DFT results

At the r²SCAN level, SbNiO2F2 (space group C2/c, #15) shows a net magnetic moment μ of 0.00 μB/atom.